Computed values

Task: estimate the DFT (r2SCAN) result for nitrogen-site selenium (next to 1 Al, 4 Sc and 1 Y) in AlN$_4$Sc$_2$Y [Cmmm, orthorhombic] (1 in 16).
Answer: energy of substitution 2.88 eV

Q: What does PET-OMat-S (machine-learned potential) give for germanium-site cobalt in hexagonal GST147 (1 in 4) (remark: doubtful: it includes the strain energy of another functional's geometry)?
A: The energy of substitution is 0.91 eV.

Task: estimate the DFT (PBEsol) result for magnesium-site calcium in Gd$_3$MgO [R-3m, rhombohedral] (1 in 6).
Answer: energy of substitution 1.12 eV

Task: estimate the DFT (LDA) result for silicon-site germanium (6-fold site) in CoSi$_4$Ti [R-3m, rhombohedral] (1 in 16) (remark: doubtful: it includes the strain energy of another functional's geometry).
Answer: energy of substitution 0.61 eV

Task: estimate the PET-MAD-S 1.6 (machine-learned potential) result for mercury-site cadmium in HgMgP$_4$Si$_2$ [I-4, tetragonal] (1 in 5).
Answer: energy of substitution -0.65 eV

Q: What does DFT (LDA) give for gallium-site tin (site 1 of 2) in AgAuGa$_2$Se$_4$ [I-4, tetragonal] (1 in 10) (remark: doubtful: it includes the strain energy of another functional's geometry)?
A: The energy of substitution is 1.23 eV.

Q: What does vdW-DF3-opt1 give for tin-site bismuth (site 2 of 3) in Ge$_3$Se$_5$Sn$_3$Te [P3m1, trigonal] (1 in 9) (remark: doubtful: it includes the strain energy of another functional's geometry)?
A: The energy of substitution is 0.78 eV.

Task: estimate the DFT (r2SCAN) result for platinum-site silver (site 2 of 3) in platinous sulfide (PtS) [P4$_2$/m, tetragonal] (1 in 16).
Answer: energy of substitution 1.02 eV

Q: What does PET-OMat-S (machine-learned potential) give for gold-site iron (next to 9 Au and 3 Sn) in Au$_5$Sn [R32, rhombohedral] (1 in 20)?
A: The energy of substitution is 0.80 eV.

Task: estimate the PET-OMat-S (machine-learned potential) result for sulfur-site chlorine (next to 4 Mg) in Cd$_3$Mg$_3$S$_2$Se$_4$ [P3m1, trigonal] (1 in 8).
Answer: energy of substitution 0.18 eV

Q: What does DFT (LDA) give for sulfur-site arsenic (site 2 of 4) in HgS$_3$Zn$_2$ [R3, rhombohedral] (1 in 24) (remark: doubtful: it includes the strain energy of another functional's geometry)?
A: The energy of substitution is 2.25 eV.

Task: estimate the DFT (r2SCAN) result for Fe substituting for Cu in Pd2Cu [I4/mmm] (1 in 9) (remark: doubtful).
Answer: energy of substitution -0.51 eV